[DFT (r2SCAN)] Ba3Fe2O5Te (space group P4/mmm) (remark: not the ground state): density of states within about 0.4 eV of the Fermi level = 0.318 states/eV per atom, spin polarisation near the Fermi level = -55.63 %, largest spin moment on one atom = 3.853 μB
[hybrid DFT (HSE06)] S4 Sn1 V1 (space group P2_1/c, #14), neutral S-on-vanadium antisite (S_{V}), calculated in a cell of 24 atoms: density of states within about 0.4 eV of the Fermi level = 0.207 states/eV per atom, spin polarisation near the Fermi level = 17.12 %, net spin moment of the cell = 2.958 μB, largest spin moment on one atom = 1.611 μB
[DFT (PBEsol)] Ag1 Se1 Y2 (001) (space group Cmcm, #63), d_slab = 4.1 Å: work function = 3.33 eV
[LAK] As1 Li6 P1 S2 Se6 (space group Cm, #8) (remark: doubtful: it includes the strain energy of another functional's geometry): energy of mixing from Li3PSSe3 and Li3AsSSe3 in the Cm structure = 0.703 meV/atom
[DFT (LDA)] Al2 As5 Ga6 P3 (space group Pm, #6), neutral P-on-As antisite (P_{As}) (site 2 of 5), pure-element reservoirs, 32-atom supercell (remark: doubtful: it includes the strain energy of another functional's geometry): formation energy = -0.15 eV
[DFT (PBEsol)] B2 YAl (110), d_slab = 5.0 Å: density of states within about 0.2 eV of the Fermi level = 0.730 states/eV per atom
[hybrid DFT (HSE06)] C12 Mg7 Na1 (space group C2/m, #12), near configuration: net spin moment of the cell = 2 μB, largest spin moment on one atom = 0.112 μB
[r²SCAN+SOC] B2 Ge1 Nb4 Sn1 (space group P-6m2, #187) (remark: doubtful: it includes the strain energy of another functional's geometry): formation energy = -0.53 eV per atom
[r²SCAN+SOC] Ag8 Al3 (space group C2/m, #12), neutral Ag vacancy defect (v_{Ag}) (site 2 of 4), 33-atom cell, Al-rich growth conditions (remark: doubtful: it includes the strain energy of another functional's geometry): formation energy = 0.69 eV
[DFT (r2SCAN)] Rb2NbCl6 (space group Fm-3m), Sb substituting for Nb, 1 in 4: lattice constant a = 10.17 Å, mean distance from the doped site to its 6 nearest neighbours = 2.646 Å, change in volume per atom = 3.042 %
[DFT (PBEsol)] Al2 Mg1 Pt5 (100) (space group I4/mmm, #139), d_slab = 4.0 Å: surface energy = 1.82 J/m²
[optB88-vdW] C1 W2, (11-20)-oriented slab, ≈10-Å-thick layer: work function = 4.08 eV
[r²SCAN+D3(BJ)] Se6 Sn2 Ti1 (space group C2/m, #12), atomically thin sheet, 1-layer: electron affinity = 5.69 eV
[GAM] Ni2 W1 (space group Immm, #71), neutral W vacancy defect (v_{W}), calculated in a cell of 27 atoms: density of states within about 0.4 eV of the Fermi level = 0.717 states/eV per atom
[r²SCAN+rVV10] Cd2 Pb2 S1 Se3 (space group P1, #1), neutral Cd vacancy defect (v_{Cd}) (next to 2 S and 2 Se), calculated in a cell of 32 atoms (remark: doubtful): calculated widest gap near the Fermi level = 1.097 eV
[DFT (LDA)] Ni3 Si4 (10-11) (space group R-3m, #166), d_slab = 9.3 Å: work function = 5.07 eV
[DFT (r2SCAN)] FeCo3 (space group R-3m), (11-20) surface, 7.4 Å film: work function = 4.29 eV
[DFT (PBEsol)] Be1 Cl3 Tl1 (110) (space group C2/m, #12), d_slab = 20.4 Å: electron affinity = 2.80 eV
[DFT (PBEsol)] Cs4AgBr3 (space group Cmmm): volume = 47.5 Å³ per atom
[PBEsol+SOC] Co1 Fe2 Mn1 Pt2 (space group P4mm, #99) (remark: doubtful): net magnetic moment = 0.91 μB per atom
[hybrid DFT (HSE06)] trigonal BaSi2 (space group P-3m1): density of states within about 0.4 eV of the Fermi level = 0.225 states/eV per atom
[HSEsol] Cr1 Cs1 Te2 (space group R-3m, #166): net magnetic moment = 0.75 μB per atom
[DFT (r2SCAN)] Ga3 Ni1 Si2 Y3 (space group P31m, #157), neutral Si-on-Ga antisite (Si_{Ga}), calculated in a cell of 27 atoms: density of states within about 0.4 eV of the Fermi level = 0.417 states/eV per atom
[MACE-MPA-0 (machine-learned potential)] Mg2In9Ga (space group P4/mmm), Cd substituting for Mg, 1 in 4: substitution energy = 0.25 eV